First-principles data

formula & symmetry & system & functional & result \\
\hline
CaSeO$_{2}$ & P-1 & - & optB86b-vdW & ρ$_{calc}$ 3.76 g/cc \\
LiCaSb & F-43m & - & r2SCAN+rVV10 & mean atomic volume 30 Å^3/atom \\
KIr2Te2 & I4/mmm & no spin & r2SCAN+rVV10 & mean atomic volume 25 Å^3/atom \\
LiSrBiTe & I4/mmm & - & r2SCAN+rVV10 & mean atomic volume 29 Å^3/atom \\